Computed values

BiCdS₂Cl [Pnma] by PW91 => calculated energy gap 2.0 eV
TaWSSe3 [P3m1], +1.5% biaxial strain in the (0001) plane by PBEsol => calculated energy gap 0.0 eV